When ordered RhMo₀.₅W₀.₅O₅ (space group Pmm2) is calculated with r2SCAN meta-GGA (remark: doubtful: the cell and its end members may not have kept one structure), the energy of mixing from RhMoO5 and RhWO5 in the Pmma structure is -0.703 meV/atom.